Calculated properties

transition-state theory on rev-vdW-DF2//r²SCAN+rVV10 run on amorphous SiO2 with 4.1 OH per nm², reaction O-H* + MoCp2H2 → O-MoH(C5H5)2* + H2 (MoCp2H2 = bis(cyclopentadienyl)dihydridomolybdenum), 1.45 nm² cell, gas at 10 Pa (remark: not checked against measurements; one patch of a glass that a learned potential made; the reference surface relaxed to a lower form; the slab has a lower form; the surface rearranged as it relaxed) finished: lg(k_des/s⁻¹) for gaseous product desorption, T = 250 °C = 12.6